r²SCAN-L run on Mg2Hf2Pt3 (R3m), Pb substituting for Mg (13-fold site), 1 in 8 (remark: doubtful: it includes the strain energy of another functional's geometry) finished: substitution energy E_sub = 1.59 eV
r²SCAN+rVV10 run on trigonal SiC (P3m1), Te_Si (site 4 of 5), 1 out of 20 finished: substitution energy E_sub = 7.57 eV